monoclinic HfO2, Si-W pair (Si_Hf–W_Hf), net magnetization 1 μB (q = -1), 2 μB (q = -2), metastable geometry for q = -1 | HSE06 (remark: may be a broken-symmetry spin state; such energies were too low in their lab check) | vertical photoionisation energy for electron release from charge state -2 2.24 eV
Si(CH2CH2CF3)(CH3)2-OSiH3 (cluster model of a silylated oxide or low-k film) undergoing Si-O bond cleavage by H3PO4 in water, 3 extra explicit H2O, [etchant] = 1 M, direct route, no adduct | LC-ωPBE-D3(BJ)/SMD//B3LYP-D4 (remark: this method missed its lab check) | ΔG‡(25 °C, largest rise from reactants or any earlier minimum) 104.4 kJ/mol | log10 of the Eyring rate constant per bond (s⁻¹) at 25 °C and 1 M etchant -5.5
Ge on Si's site near the interface of pseudomorphic Si0.5Ge0.5 on Si(001), 2.0 Å into the Si from interface 1, at a site bonded to 4 Si, Fermi level at the VBM of Si0.5Ge0.5, against Ge and Si | HISS (remark: one site in one model; not checked against measurements) | ΔEf, charge state 0 0.01 eV
gaseous Si(OMe)3(Me-amd)⁻, doublet, anion of: (N,N'-dimethylacetamidinato)trimethoxysilane | ωB97X-D3(BJ) (remark: the ion is at best metastable) | shortest centre–ligand Si–O bond distance 1.688 Å | longest center-to-ligand Si–O distance 1.734 Å | shortest centre–ligand Si–N bond distance 1.778 Å | longest center-to-ligand Si–N distance 1.912 Å | θ_N-Si-N 71 degrees | smallest angle subtended at silicon by its nitrogen and oxygen neighbours 90 degrees
amorphous 5:1:6 indium-gallium-zinc oxide, O atom (bonded to 2 In and 2 Zn; 3.16 Å from the defect) at an O vacancy (charge +2; the missing O was bonded to 2 In and 2 Zn; nearest metals Zn at 2.1 Å, In at 2.2 Å, In at 2.6 Å, Zn at 2.8 Å and Zn at 3.1 Å) | HSE06 on r2SCAN geometries (remark: such values missed their lab check; a learned potential made the glass) | C_Q (e²qQ/h) of ¹⁷O -3.85 MHz
the reaction H2* → 2 H* on Al-terminated γ-TiAl(110) precovered with 7.3 I per nm², 1.37 nm² cell | r2SCAN+rVV10//rev-vdW-DF2 (remark: the same calculation in rev-vdW-DF2 missed its lab check on clean surfaces' barriers; the surface itself rearranges; counts from the reactant's rearranged layer; the search may have missed a lower arrangement of the layer; may include a further rebuilding of the surface; the saddle is mainly another motion than the bond's breaking; the slab's lower magnetic state isn't used) | energy of the activated complex relative to the reactant in the gas phase 0.76 eV
single lead adatom on suspended monolayer MoSe2 (1H polytype) without defects, transition state for permeation through the layer | r2SCAN+rVV10 | distance of the atom from the monolayer mid-plane 1.42 Å | Pb Bader charge 0.69 e | local magnetic moment on the Pb atom from Hirshfeld partitioning 0.07 Bohr magnetons | net spin moment 0.0 Bohr magnetons | closest Pb–Se distance 2.48 Å | closest Pb–Mo distance 2.64 Å
adatom of tungsten on the C11b WSi2(112) surface with silicon as the topmost layer, as-cleaved surface cell kept, top atoms shifted to the lowest minimum found | RPBE (remark: the same calculation in r2SCAN missed its lab check on pure metals' adatoms; its lowest form is W on Si's site plus Si adatom; a lower path may exist; may depend on the cell's size; uses lower magnetic states in which it wasn't relaxed; this form of the face wouldn't be stable in equilibrium) | migration energy Em for motion along [11-1] 1.36 eV | energy difference ΔE (saddle point minus unreconstructed defect) for the [11-1] migration path 1.17 eV | energy barrier to migration at right angles to [11-1] 1.29 eV | saddle-point energy for hopping across [11-1], referenced to the unreconstructed defect 1.10 eV
bare InAs(110) surface, etch step SF4(g) → 2 F (each on 1 In) + SF2 (on 1 As) (SF4 breaking its S-F bond), 1.57 nm² surface cell | rev-vdW-DF2//r2SCAN+rVV10 (remark: not checked against measurements) | ΔE_rxn (separated reactants → product) -1.44 eV
step NiCl2* + Al* → AlCl* + NiCl* on NiAl(100) with Al termination | r2SCAN+rVV10//rev-vdW-DF2 (remark: this method puts whole depositions too far uphill) | ΔE_rxn (species adsorbed separately) 0.30 eV
GaAs in F-43m, Cu on Ga's site at the Ga core of the perfect 60° dislocation, Burgers vector 1/2⟨110⟩, line along ⟨110⟩, glide plane (111), core structure: glide set, with a 5/7 ring and a single period, one defect per 16.0 Å of line | HSE06 on r2SCAN geometries (remark: the same calculation in r2SCAN missed its lab check in Si) | segregation energy from the bulk (charge state -2) to the dislocation core (charge state 0), Fermi level at mid-gap, sign chosen so that positive means attraction 0.82 eV | segregation energy to the dislocation for charge state 0, sign chosen so that positive means attraction 1.58 eV | segregation energy to the dislocation for charge state -2, sign chosen so that positive means attraction 0.75 eV
α-cristobalite SiO2(101) at a coverage of 4.9 Cl/nm², one impact of a neutral 25 eV Ar atom, 0° incidence (along the normal), aimed 0.1 Å from the top Si atom, passing an Cl 1.9 Å above the top at 0.79 Å and an Si at the top at 0.10 Å, slab temperature 0 K, at the time the force on the projectile peaks | r²SCAN (remark: not checked against measurements; one trajectory, not a mean) | potential energy U, with U = 0 for the slab at rest and the projectile infinitely far away 10.70 eV
Ti diffusion along the coincidence interface of Cu(111) with β-Si3N4(0001), 9:1 supercell match, relative rotation 0°, with the strain (-0.3% and -0.3%) applied to Si3N4 | PBEsol (remark: the same calculation in r2SCAN missed its lab check; an idealized interface; may depend on the cell's width) | Ti interstitial(cy) migration barrier along [-101] 1.61 eV | Ti interstitial(cy) migration barrier along [1-21] 1.61 eV
clean monoclinic ZrO2(-111) slab, O atom (bonded to C, and to Zr of the surface; O-C 1.19 Å, O-surface Zr 2.37 Å) of intact adsorbed CoCp(CO)2, adsorbed at a surface density of 0.75 × 10¹⁴ per cm² | r2SCAN on r2SCAN+rVV10 geometries | ground-state QTAIM charge of O -1.27 e
β-Ga2O3 in C2/m, In on Ga's site next to interstitial Ga, charge +3, on the Ga site with 4 O at 1.84 to 1.87 Å and the Ga site with 6 O at 1.94 to 2.07 Å, atom: O with 3 Ga at 1.90 to 2.06 Å and 1 In at 2.22 Å, 2.2 Å from the defect | r²SCAN | O Bader charge q (ground state) -1.29 e | change in O Bader charge relative to the perfect crystal 0.02 e
shorted FeCAP made of (001)-oriented Pca21 Hf0.5Zr0.5O2 and (100)-oriented, oxygen-terminated IrO2 electrodes, 8 cation planes thick, ordered alloy, rutile IrO2 strained to fit the film, abrupt single-domain model, polarization counted from cubic fluorite, with 1 O added for each outermost cation at its top interface | PBEsol on r2SCAN+rVV10 geometries (remark: not checked against measurements; carriers spilled into the film in r2SCAN+rVV10, so barriers and fields reflect a pinned band edge, not the interface) | change in mean electron barrier of both interfaces on polarization reversal (Pup − P_down) 1.44 eV
amorphous 1:3:6 indium-gallium-zinc oxide, O atom (bonded to 1 In, 1 Ga and 1 Zn; 2.72 Å from the defect) at an O vacancy (charge +2; the missing O was bonded to 1 In and 3 Zn; nearest metals Zn at 2.0 Å, Zn at 2.0 Å, In at 2.4 Å, Zn at 2.5 Å and Zn at 2.9 Å) | r²SCAN (remark: not checked against measurements; a learned potential made the glass; without the cell's charged background, about 0.2 eV higher per unit of positive charge; with the core hole its sign may differ) | initial-state chemical shift of the O 1s binding energy from its mean in the defect-free film 0.37 eV | O 1s binding energy shift without final-state effects, relative to the same atom in the absence of the defect 0.25 eV
tetragonal TiSrO3, Mo atom occupying a Ti lattice site (Mo_Ti), charge +1, spin 1/2, about C1 symmetry, nucleus: O with 1 Mo at 1.89 Å, 1 Ti at 2.10 Å and 2 Sr at 2.72 to 2.73 Å, 1.89 Å from the atom with the most spin | HSE06 (remark: some of the distortion may be the host's own) | p-orbital spin population in the atom's PAW sphere -0.018 electrons
Ge–N bond cleavage in GeF3-NHGe(OH)3 (a cluster model of the oxidized germanium nitride surface) by F⁻ in aqueous solution, 3 additional explicit water molecules, 1 M etchant, associative mechanism | ωB97M-V/SMD//B3LYP-D4 (remark: this method missed its lab check) | ΔG‡ component at 25 °C from the electronic energy in vacuum 39.0 kJ/mol | continuum solvation correction ΔΔG_solv to the free-energy barrier at 25 °C 16.4 kJ/mol | zero-point component ΔE_ZPE of the Gibbs activation energy at 25 °C -5.7 kJ/mol | thermal enthalpy contribution to ΔG‡ at 25 °C 0.5 kJ/mol | entropic contribution (−TΔS‡) to the Gibbs free energy of activation at 25 °C -1.3 kJ/mol
gaseous Ni(CO)3(CNMe), name: tricarbonyl(methyl isocyanide)nickel | G0W0@ωB97X-D3(BJ)//ωB97X-D3(BJ) (remark: not checked against measurements) | binding energy of occupied level 1 counted down from the HOMO, degenerate levels counted once 7.6 eV | binding energy of occupied level 2 counted down from the HOMO, degenerate levels counted once 8.6 eV | binding energy of occupied level 3 counted down from the HOMO, degenerate levels counted once 13.0 eV | binding energy of occupied level 4 counted down from the HOMO, degenerate levels counted once 13.5 eV | binding energy of occupied level 5 counted down from the HOMO, degenerate levels counted once 14.2 eV | binding energy of occupied level 6 counted down from the HOMO, degenerate levels counted once 15.5 eV
Si in Fd-3m, interstitial As at the 90° Shockley partial, Burgers vector 1/6⟨112⟩, line along ⟨110⟩, glide plane (111), core structure: glide set, with the single-period reconstruction, one defect per 15.4 Å of line | r²SCAN (remark: not checked against measurements) | Fermi level above the bulk VBM at which the defect at the core changes between charge states 0 and -1 0.43 eV | charge transition level ε(+3/0) in the bulk, relative to the VBM 0.16 eV | charge transition level ε(0/-1) in the bulk, relative to the VBM 0.51 eV
isolated molybdenum adatom on the (111) surface of gold subjected to 1.5% tensile biaxial strain | PBEsol (remark: the same calculation in r2SCAN+rVV10 missed its lab check on metal adatoms) | Ead, free-atom reference (negative for exothermic adsorption) -2.991 eV
gaseous Hf(NMe2)2(OH)2, name: bis(dimethylamido)dihydroxohafnium | binary-encounter-Bethe (BEB) theory on G0W0 levels//ωB97X-D3(BJ) (remark: not checked against measurements) | σ_max (total electron-impact ionization) 26.7 Å² | energy of the electron-impact ionisation cross-section maximum 76 eV
amorphous InGaZnO4 surface with OH at an areal density of 6.9 nm⁻², Ga atom (bonded to 3 N, and to O of the surface) of intact adsorbed Ga(NMe2)3, adsorbed at a surface density of 0.86 × 10¹⁴ per cm² | r2SCAN ΔSCF on r2SCAN+rVV10 geometries (remark: its lab check passed, but had no case like this; one small patch, and a learned potential made the glass; the surface is metastable, as it has a lower form; a bond of the surface opens) | EB(Ga 2p3/2) − EB(substrate Ga 2p3/2) 0.26 eV | initial-state component of the Ga 2p3/2 binding energy shift with respect to the substrate line 0.26 eV | Ga 2p3/2 core-level shift from the substrate line (final-state part only) 0.00 eV
ZrF4 (β polymorph), (100) surface, reaction Zr* + 4 F* + PEt3(g) → Zr vacancy + ZrF4(PEt3)(g) at a top Zr atom (originally bonded to 6 F), 1.54 nm² surface cell | r2SCAN+rVV10 (remark: not checked against measurements) | overall reaction energy per atom removed 2.46 eV
ordered Hf0.5Zr0.5O2 in Pc, W-Y pair (W_Hf–Y_Zr), polar orthorhombic phase, Hf and Zr in alternate (001) planes, charge +1, atom: W with 7 O at 1.84 to 2.24 Å, part of the defect | r2SCAN ΔSCF (remark: such values missed their lab check, which had only other elements) | W 4f core-level binding energy shift relative to substitutional W on the Hf site in charge state +2 -0.20 eV | initial-state component of the W 4f XPS chemical shift, referenced to tungsten substituting for hafnium in the +2 charge state -0.23 eV | W 4f XPS shift due to final-state effects (referenced to tungsten substituting for hafnium in the +2 charge state) 0.03 eV
CoSi in P2_13, Br trapped at a vacancy of Si, Br coordinated by 7 Co and 6 Si, vacancy formation energy included, Br from HBr releasing H2, removed Si referenced to elemental Si | r²SCAN (remark: not checked against measurements) | E_sol (no ZPE) 6.19 eV | ZPE-corrected solution energy 6.20 eV
Si–N bond cleavage by aqueous OH⁻ in the silicon nitride cluster model Si(OH)3-NHSiF3, 3 additional explicit water molecules, 1 M etchant, associative mechanism | r2SCAN-D4/SMD//B3LYP-D4 (remark: this method missed its lab check; ωB97M-V's Si-N barriers are far below those from measured etch rates) | ΔG‡(25 °C, largest rise from reactants or any earlier minimum) 63.4 kJ/mol | log10 of the Eyring rate constant per bond (s⁻¹) at 25 °C and 1 M etchant 1.7
ferroelectric NbLiO3, Ag atom occupying a Li lattice site (Ag_Li) | HSE06 (remark: a less sure level; less sure for a partly filled d or f shell; a charge may not be stable; the host's gap is unsure) | (+3/+4) thermodynamic transition level above the valence band edge 0.99 eV | (+3/+4) thermodynamic transition level below the conduction band edge 4.14 eV | (+2/+3) thermodynamic transition level above the valence band edge 1.08 eV | (+2/+3) thermodynamic transition level below the conduction band edge 4.05 eV | (+1/+2) thermodynamic transition level above the valence band edge 1.57 eV | (+1/+2) thermodynamic transition level below the conduction band edge 3.56 eV
amorphous Ga-Zn oxide (Ga:Zn = 1:1), O atom (bonded to 1 Ga and 2 Zn; 3.23 Å from the defect) at interstitial H (charge -1; as H on metal; nearest metals Zn at 1.7 Å, Ga at 1.8 Å, Zn at 3.1 Å, Zn at 3.2 Å and Ga at 3.2 Å) | HSE06 on r2SCAN geometries (remark: such values missed their lab check; a learned potential made the glass; usually not the lowest form at this charge) | C_Q (e²qQ/h) of ¹⁷O 5.56 MHz
interfacial Ge dangling bond (O₂Ge back-bonds) at the Ge(001)/GeO2 interface, structural model 2, 1.1 Å into the amorphous GeO2 from interface 1, total charge 0, reaction: Ge-H + H2O → Ge-OH + H2 | r²SCAN (remark: one path at one site in one model; an end point may not be fully relaxed; not checked against measurements) | energy barrier from the initial state to the transition state 1.60 eV | reverse barrier 1.27 eV | energy difference between final and initial states, E_f − Ei 0.33 eV
hydroxyl-covered (0001) face of hexagonal La2O3 with an areal density of 10.0 OH nm⁻², reaction O-H* + O-AlEt2* → (O)2AlEt* + C2H6 (later ligand exchange; following O-H* + AlEt3 → O-AlEt2* + C2H6; the grafted Al is bonded to one O and one OH of the surface), 1.20 nm² surface cell | RPBE//r2SCAN+rVV10 (remark: not checked against measurements; may be largely strain; other bonds change too) | E_rxn to fully separated products -1.56 eV | ΔE_rxn (adsorbed products, before desorption) -1.37 eV | energy of desorption of the gaseous product -0.19 eV